Simulation summary

orthorhombic Cu2In4BiSbTe4 in C222
functional: LDA
formation energy: -0.2 eV per atom

Mo4Rh3Pt in Cmm2
functional: optPBE-vdW
formation energy: -0.3 eV per atom

ZnCdSi2Ge2O10 in C2
functional: r²SCAN
formation energy: -2.1 eV per atom

Ga3AlSeTe5 in Cm
functional: PBEsol
formation energy: -0.3 eV per atom

orthorhombic Ba2TiOS3 in Immm
functional: HSE06
formation energy: -2.3 eV per atom

trigonal KLiGeF6 in P312
functional: SOGGA11
remark: doubtful: it includes the strain energy of another functional's geometry
formation energy: -2.6 eV per atom

monoclinic Mg2ZnC3N6 in C2/m
functional: r²SCAN
formation energy: -0.6 eV per atom

orthorhombic Sn3PbSe2Te2 in Fmm2
functional: HSE06
formation energy: -0.4 eV per atom

ZnTe
functional: PBEsol
formation energy: -0.4 eV per atom
expt.: formation enthalpy -120 kJ/mol, or -0.624 eV/atom (zincblende (B3), 298 K)

cubic Nb6NiPt in Pm-3
functional: RPA@r2SCAN
formation energy: -0.2 eV per atom

trigonal YScCu2Ge2 in P3m1
functional: r²SCAN
formation energy: -0.7 eV per atom

tetragonal Ru4NiPd3Si4 in I-42m
functional: PBEsol
formation energy: -0.4 eV per atom

AgTlGeH6 in P312
functional: SevenNet-l3i5 (machine-learned potential)
formation energy: 0.4 eV per atom

1T-SnSe2 in P-3m1
functional: r2SCAN+rVV10
formation energy: -0.5 eV per atom
expt.: formation enthalpy -124.7 kJ/mol, or -0.4308 eV/atom (298 K)

VNi in P21/m
functional: OFR2
formation energy: -0.2 eV per atom

hexagonal Ru3Ir in P6_3/mmc
functional: PBEsol
formation energy: -0.1 eV per atom